r²SCAN predicts that GdNi2B2C [#139] has a V/N of 10.9 Å³/atom.
GGA-PBEsol predicts that ordered MgS0.5Te0.5 [#166] has a V/N of 21.4 Å³/atom.
HISS predicts that W5Ag [#65] (+2% (001) biaxial strain) has a V/N of 16.4 Å³/atom.
mBEEF predicts that CoPdSn4 [#123] has a V/N of 20.5 Å³/atom.